According to DD-r2SCAN, the S_Si-Au_Si complex in diamond cubic elemental silicon (lowest-energy configuration for each charge state) has a transition level above valence band (0/-1) of 0.98 eV, a pressure coefficient of the transition level's height above the valence band (0/-1) of -5 meV/GPa and a pressure coefficient of the transition level's depth below the conduction band (0/-1) of -12 meV/GPa.